First-principles data

crystal	theory	remark	result
tetragonal BaSrTi₂O₆(100) [perovskite (110)] on top of cubic AlSb(110)	r²SCAN+rVV10	-	W_sep 1.21 J/m²; shortest nearest-neighbor distance across the interface 1.76 Å; interface dipole potential -0.85 eV
NaCl-type NdN(100) on a tetragonal Si₃Ge(110) [diamond structure (100)] substrate	r²SCAN+rVV10 with HSE06 band edges	4f levels left out	ΔEv (NdN relative to Si₃Ge) -0.04 eV; ΔEc (NdN relative to Si₃Ge) -0.37 eV
Ru(0001) on top of SrF₂(110) (fluorite structure)	r²SCAN+rVV10	this method failed a lab check: a work of adhesion's change between two substrates	W_sep 0.54 J/m²; adhesion energy Wad (capped at twice the metal's surface energy) 0.54 J/m²; wetting angle 146 °
rhombohedral Pt₃Te₄(0001) deposited on cubic SiC₂N₄(100)	r²SCAN+rVV10 with HSE06 band edges	this method failed a lab check: a barrier's change between two metals on one substrate	barrier height ΦBn 3.34 eV; barrier height ΦBp 2.22 eV
amorphous Hf0.6Al0.4O1.8 on InP	dielectric-dependent PBE0	a learned potential made the glass; this method failed its lab check	calculated Eg (insulator) 6.582 eV
crystalline Zr₃NbC₄–a-Al₂O₃ interface, interfacial oxygen 4.5 nm⁻²	r2SCAN meta-GGA	a learned potential made the glass	work function of the separated electrode 4.615 eV
cubic YMg(110) on top of monoclinic ZrS₃(001)	r²SCAN+rVV10	-	shortest nearest-neighbor distance across the interface 2.62 Å; interface dipole potential -0.84 eV
hexagonal V₂AlC(101̄0) on top of monoclinic SrBi₂O₄(100)	r²SCAN+rVV10	-	shortest nearest-neighbor distance across the interface 1.90 Å; interface dipole potential 2.09 eV
Ni₅Ga₃/AlGaAs₂(001) Schottky junction	r²SCAN with HSE06 band edges	this method failed its lab check	barrier height ΦBn 0.97 eV; barrier height ΦBp 0.77 eV
hexagonal TiB₂(101̄1) on top of tetragonal Si₃Ge(210) [diamond structure (310)]	r²SCAN+rVV10	-	shortest nearest-neighbor distance across the interface 2.03 Å; interface dipole potential -0.04 eV
Pnma SrHfO3(010) on Im-3 IrAs3(100)	r²SCAN+rVV10 with HSE06 band edges	-	ΔEv (SrHfO₃ relative to IrAs₃) -3.71 eV; ΔEc (SrHfO₃ relative to IrAs₃) 1.30 eV
monolayer MoSi2N4 on Ta(100)	r²SCAN+rVV10	the sheet didn't stay whole	unrelaxed work of separation W_sep 0.891 J/m²; interlayer spacing at the contact 2.515 Å; contact work function 3.929 eV; vacuum level shift on adding the 2D layer -0.489 eV
stannite-type Ag₂ZnSnS₄(103) on top of monoclinic TiS₃(101)	r²SCAN+rVV10	-	W_sep 0.37 J/m²; shortest nearest-neighbor distance across the interface 2.49 Å; interface dipole potential 0.42 eV
HfSi/Si(100) Schottky junction, with B segregation	r2SCAN meta-GGA	-	interface energy 1.70 J/m²
tetragonal YSi₂(101) on top of cubic ZrO₂(111)	r²SCAN+rVV10	-	shortest nearest-neighbor distance across the interface 1.76 Å; interface dipole potential 0.14 eV
largely disordered Re₃Ca–a-HfSiO₄ interface	r2SCAN meta-GGA	a learned potential made the glass; this method failed its lab check	EWF 3.733 eV